Calculated properties

[r2SCAN+rVV10] amorphous phase of Hf2Si2O5N2, reaction Si-N + H2O → Si-OH + H-N of one molecule with one Si-N bond, at one 1.78 Å bond picked for a low transition state and for a low product, with the attacked Si bonded to 3 O and 1 N, and the leaving N to 3 Si at angles of 116° and 120° to the bond (remark: this method missed its lab check on reaction energies; a learned potential made the glass; the search is unsure in glasses with a metal): reaction energy (from the free gas and the empty glass, negative if favourable) = -2.39 eV
[r²SCAN] wurtzite polymorph of ZnO, (0001) thin film, 0% epitaxial strain, lowest unconstrained path found for ferroelectric switching of 48 f.u. (remark: not checked against measurements): switching barrier = 63.7 meV per formula unit
[HSE06-D3//r2SCAN+rVV10] HNMe2 adsorbed on Si(111), with one Cl on each top Si atom, coverage 0.87 per nm², intact (remark: not checked against measurements): adsorption energy (negative if bound) = -0.26 eV
[GGA-PBEsol] wurtzite GaN with Lu on 16.7% of the cation sites, (0001) film at +2% biaxial strain, one quasi-random Ga40Lu8N48 cell (remark: not checked against measurements): lattice constant a = 3.334 Å, lattice constant c = 5.155 Å
[LC-ωPBE-D3(BJ)/SMD//B3LYP-D4] aqueous oxidation of the Si-Ge bond of SiH-Ge at a corner of a ten-atom cage cut from silicon and capped with H, as on a (111) face, with Si elsewhere (a cluster model of SiGe) by H2O2, 3 extra explicit H2O, [etchant] = 1 M, one-step oxidation, not the lowest path found (remark: this method missed its lab check; ωB97M-V's barriers for Ge and SiGe are far above those from measured etch rates): Gibbs energy barrier at 25 °C (largest rise from the reactants or any minimum reached first) = 162.7 kJ/mol
[harmonic transition-state theory on r2SCAN+rVV10//rev-vdW-DF2] elementary step WO((CH3)3CN)* → W((CH3)3CN)* + O* over W(110) (remark: the same calculation in rev-vdW-DF2 missed its lab check on barriers; a bond is so stretched that an adsorbate may be little more than its pieces; a ligand is bound by another atom than usual; the saddle has no imaginary mode on a rigid slab; the barrier may be too low, as DFT didn't follow the whole path): log10 of the backward rate constant in s⁻¹ (300 °C, per site at unit coverages) = 0.5
[transition-state theory on r2SCAN-D4//PBE0-D3(BJ)] gas-phase reaction Sn(OMe)2 → SnH(OMe) + HCHO (remark: not checked against measurements; the saddle lies below the separated products): log10 of the high-pressure rate constant in s⁻¹ (200 °C) = -3.2, log10 of the high-pressure rate constant in s⁻¹ (300 °C) = -0.2, log10 of the high-pressure rate constant in s⁻¹ (400 °C) = 1.8
[r²SCAN] theta-TaN (space group P-6m2), Mn on Ta's site next to a vacancy of Ta, in the lowest form on its migration path (remark: not checked against measurements): lowest principal value of the elastic dipole (positive if it expands the crystal) = -29.3 eV, middle principal value of the elastic dipole (positive if it expands the crystal) = -4.5 eV, highest principal value of the elastic dipole (positive if it expands the crystal) = -3.0 eV
[a mean-field microkinetic model on r2SCAN+rVV10//rev-vdW-DF2 (worse than guessing on published processes)] molybdenum thermal ALD on the Mo(321) surface by alternating MoO2Br2 and HCOOH pulses, doses: 10 Pa for 2 s then 100 Pa for 10 s, with 5 s purges (remark: this model missed its lab check; every site acts as a step edge in the model; saturation is unsure, as dense layers rebuild the surface; no growth of Mo, with solid MoO2 favoured; that may be false, as this functional puts deposition too far uphill; not yet steady): net Mo growth per cycle (200 °C) = 0.0072 atoms/nm²
[r2SCAN+rVV10] Y-doped wurtzite Al0.75Sc0.25N with Y on 16.7% of cation sites, film orientation (0001), biaxial strain +2%, one Al28Sc12Y8N48 SQS, switching path: uniform, via layered hexagonal (remark: this method missed its lab check; real films switch at far lower fields): intrinsic coercive field from the path's steepest slope (forward) = 15.4 MV/cm, intrinsic coercive field from the path's steepest slope (backward) = 16.0 MV/cm
[a collision-limit estimate on CCSD(T)//PBE0-D3(BJ)] gas-phase reaction TaI2 → TaI + I (remark: not checked against measurements; a ground state's spin is unsure; spin-orbit coupling is treated only roughly): log10 of an upper bound on the high-pressure rate constant in s⁻¹ (200 °C) = -26.6, log10 of an upper bound on the high-pressure rate constant in s⁻¹ (300 °C) = -19.2, log10 of an upper bound on the high-pressure rate constant in s⁻¹ (400 °C) = -13.9
[r²SCAN] amorphous In-Zn mixed oxide with a molar In-to-Zn ratio of 1:5, Zn atom (neighbours O at 1.92, 2.00 and 2.06 Å; H at 1.63 Å; nearest metal Zn at 2.58 Å; 1.63 Å from the defect) at an O vacancy holding one H (charge +1; as H on metal; the missing O was bonded to 4 Zn; nearest metals Zn at 1.9 Å, Zn at 2.0 Å, Zn at 2.0 Å, Zn at 2.8 Å and Zn at 3.1 Å) (remark: such values missed their lab check; a learned potential made the glass): quadrupole coupling C_Q of ⁶⁷Zn = 17.8 MHz, field-gradient asymmetry η = 0.33
[HSE06 on r2SCAN+rVV10 geometries] non-polar orthorhombic (Pbcn) HfO2 with Al on 3.12% of the cation sites and Ta on 3.12% of the cation sites, stress-free, one quasi-random Hf30AlTaO64 cell (remark: not checked against measurements): calculated band gap (counting any defect levels) = 5.84 eV
[r2SCAN+rVV10//rev-vdW-DF2] H2_ad → 2 H_ad on Ru(0001) with a preadsorbed H layer of 7.9 atoms nm⁻², surface cell area 1.02 nm² (remark: the same calculation in rev-vdW-DF2 missed its lab check on clean surfaces' barriers): activation barrier from the adsorbed reactant = 0.13 eV, reverse activation barrier from the separately adsorbed products = 0.84 eV, energy of the transition state relative to the gas-phase reactant = -0.55 eV, energy of the transition state less that on the clean surface, both relative to the gas = 0.12 eV
[RPBE] Mo substituting for Al at the (101)[010] symmetric tilt grain boundary in θ-CuAl2, one solute atom per 0.92 nm² (remark: not checked against measurements; a lower structure of the clean boundary exists): segregation energy from a substitutional site in bulk CuAl2 (negative if bound) (most stable site) = -0.27 eV
[LAK on r2SCAN geometries] amorphous InGaZnO4, O atom (bonded to 3 In and 1 Zn; 3.33 Å from the defect) at an O vacancy holding one H (charge +1; as H on metal; the missing O was bonded to 1 In, 2 Ga and 1 Zn; nearest metals Ga at 1.8 Å, Zn at 2.1 Å, In at 2.3 Å, Ga at 2.3 Å and Ga at 3.4 Å) (remark: such values missed their lab check; a learned potential made the glass): quadrupole coupling C_Q of ¹⁷O = 2.64 MHz
[TASK] O vacancy near the amorphous Al2O3/amorphous InGaZnO4 interface, distance to interface 2 = 0.7 Å, in a-InGaZnO4, nearest neighbors 1 × Al, 1 × Ga, 1 × In (remark: one site in one model; a metastable level in HSE06; the same calculation in HSE06 missed its lab check): transition level above valence band of amorphous InGaZnO4 (+1/0) = 1.06 eV
[CCSD(T)//PBE0-D3(BJ)] the gas-phase reaction Ti(iPr)Cl3 → TiHCl3 + propene (remark: not checked against measurements): reaction enthalpy at 298 K = 143.9 kJ/mol
[r2SCAN+rVV10] a 4-atom Ag cluster on TiN(111), with a full layer of F in the places of the next N, lowest form found, unreacted with the surface (remark: this method missed its lab check; a larger cell may hold a lower, longer shape; an idealized termination; the flat form isn't level): binding energy per atom against isolated adatoms (positive if bound) = 1.22 eV, energy to detach one atom as an isolated adatom = 1.82 eV, energy per atom relative to the bulk metal = 1.74 eV, binding energy per atom against free atoms (positive if bound) = 1.44 eV, energy to split into adsorbed clusters of 2 and 2 atoms = 1.45 eV
[rev-vdW-DF2] β-Si3N4(0001) functionalized with NH2 at 6.0/nm² and NH at 6.0/nm², band of the antisymmetric deformation of CH3 bonded to N (mixed with the umbrella of CH3 bonded to N; 8 modes per cell) at the reacting site after the step N-H* + SiMe2(NMe2)2 → N-SiMe(NMe2)2* + CH4, cell area 1.5 nm² (remark: such values missed their lab check in r2SCAN+rVV10; the product may have lower forms): harmonic wavenumber (intensity-weighted mean) = 1446 cm-1
[HSE06 on r2SCAN geometries] Fd-3m Ge_(1−x)Al_x with x = 1.85% (8.1×10²⁰ substitutional Al atoms per cm³), non-SOC calculation, ordered array of neutral impurities, host at its undoped r2SCAN lattice constants, conduction band edge defined at L (remark: this method missed its lab check; the band edge that is followed isn't the host's outermost in this method): calculated change in the band gap (undoped host with as many holes in jellium) = -0.022 eV
[rev-vdW-DF2] AlH3(N(CH3)3) adsorbed on Ir(111) precovered with 11.6 Al per nm², surface cell area 1.03 nm² (remark: this method missed its lab check on clean surfaces; the surface itself rearranges; an adsorbed state may be short-lived; it may split as it lands; the search may have missed a lower arrangement of the layer): change in adsorption energy from the clean surface (positive if weaker) = 3.10 eV
[r²SCAN] Σ3 (111) symmetric tilt grain boundary about the [1-10] axis in CsCl-type NiAl, with P substituting for Al, segregant areal density 1.76 nm^-2: shortest P-Ni distance = 2.25 Å, Bader charge of the P solute = -0.51 e, expansion normal to the boundary, relative to the clean one = 0.00 Å
[HSE] O-site N dopant in amorphous InGaZnO (In/Ga/Zn = 2/2/1), for EF at the conduction band minimum and ½N2 and ½O2 reservoirs, at the oxygen site formerly bound to gallium at 1.83 and 1.87 Å and indium at 2.19 Å (remark: a learned potential made the glass; not checked against measurements, and a related check on crystals missed; a single hole may be bound too weakly; one site in one model): formation energy (charge 0) = 5.06 eV
[r2SCAN+rVV10] Ti_Mo–V_S complex in free-standing monolayer 2H-MoS2 (remark: such values missed their lab check): transition level above valence band (-1/-2) = 1.84 eV, transition level below conduction band (-1/-2) = -0.07 eV, transition level relative to the vacuum level (-1/-2) = -4.32 eV
[HSE] hexagonal GeO2, Na(Ge) (remark: this charge state isn't settled): distance from the Na atom to its nearest neighbour, O (charge +3) = 2.19 Å, displacement of the Na atom from the lattice site (charge +3) = 2.14 Å, distance from the Na atom to its nearest neighbour, O (charge +2) = 2.15 Å, displacement of the Na atom from the lattice site (charge +2) = 1.96 Å, distance from the Na atom to its nearest neighbour, O (charge -1) = 2.33 Å, displacement of the Na atom from the lattice site (charge -1) = 1.27 Å
[PBE0-D3(BJ)//ωB97X-D3(BJ)] gas-phase dissociative electron attachment e⁻ + InCl2(NHtBu) → InCl(NHtBu)⁻ + Cl (remark: not checked against measurements): thermochemical threshold energy at 0 K = 1.30 eV
[HSE06 on r2SCAN geometries] amorphous 10:1:1 indium-gallium-zinc oxide, H atom (neighbours In at 1.84 Å (which has 4 O), In at 1.90 Å (5 O); nearest O at 2.52 and 2.56 Å) at interstitial H (charge -1; as H on metal; nearest metals In at 1.8 Å, In at 1.9 Å, Ga at 3.1 Å, Ga at 3.3 Å and In at 3.3 Å) (remark: such values missed their lab check, which had only other elements; a learned potential made the glass; usually not the lowest form at this charge; includes a lasting rearrangement of the glass): quadrupole coupling C_Q of ²H = 0.077 MHz, field-gradient asymmetry η = 0.09
[optB88-vdW//rev-vdW-DF2] Nb(CH3NCH2) adsorbed on the Si-terminated NbSi2(10-12) surface (remark: the same calculation in rev-vdW-DF2 missed its lab check): formation energy (against Nb(s), CH4(g), NH3(g) and H2(g)) = 1.25 eV
[HSE] Cr-doped 2H-WSe2 monolayer (free-standing) with Cr replacing W and a neighbouring adsorbed H atom (remark: the same atoms are lower as another defect; such sites, shapes and spins missed their lab check): Bader charge of the Cr atom (charge 0) = 1.05 e, distance from the H atom to its nearest neighbour, Se (charge 0) = 1.49 Å, height of the H atom above the sheet's outer atomic plane (charge 0) = 1.14 Å, Bader charge of the H atom (charge 0) = -0.08 e, distance from the Cr atom to its nearest neighbour, Se (charge -1) = 2.40 Å, Bader charge of the Cr atom (charge -1) = 1.08 e
[B2GP-PLYP-D3(BJ)//ωB97X-D3(BJ)] gas-phase dissociation Mo(C4H6)(CO) → Mo(CO) + 1,3-C4H6, ligand: butadiene (remark: not checked against measurements): bond dissociation energy at 0 K = 3.37 eV
[r2SCAN+rVV10] polar orthorhombic (Pca21) ZrO2 with Al on 3.12% of the cation sites, Sc on 3.12% of the cation sites and compensating vacancies on 1.56% of the O sites, stress-free, one quasi-random Zr30AlScO63 cell: volume per cation site = 33.70 Å³, mean polar displacement of the anions from their fluorite sites = 0.259 Å